A 2D slab of ZnCl2 (biaxially strained in plane by +1.5%) was studied in PBEsol+U, where its ΔE vs. the undeformed cell equals 2.778 meV per atom and its mean in-plane 2D stress (positive = tensile) equals 0.914 N/m.
Within PBEsol, Ca2GeO4 (space group P21/c) (remark: doubtful) is found to have a directionally averaged hole effective mass (harmonic mean) of 3.707 m₀.
Mn2Ni9Sb (space group P4/mmm, no. 123) was studied in PBEsol, where its magnetization M equals 0.82 Bohr magnetons per atom.
Within PBEsol, B7N2P5 (space group I-4m2, no. 119) is found to have a directionally averaged hole effective mass (harmonic mean) of 0.306 m₀ and a median of the energy distribution of optical transitions of 6.391 eV.